DFT results

ordered CuGa₀.₇₅Al₀.₂₅Se₂ (P1), neutral selenium vacancy (VSe) (site 7 of 8), 32-atom supercell, referenced to the pure elements by PBEsol -> E_form 2.9 eV
Hf3NiGe2 (Pnma), (100) surface, 10.6 Å film by HSE06 (remark: doubtful: it includes the strain energy of another functional's geometry) -> E_surf 1.9 J/m^2
RuFeRhGa (F4̄3m), (110) surface, 6.3-Å-thick slab by PBEsol -> mean nearest-neighbour (NN) spacing 2.518 Å, slab thickness d between the centres of the outermost atoms 4.486 Å, shortest interatomic distance 2.474 Å
Pd₆BC (P312) by r2SCAN -> volume 13 Å^3/atom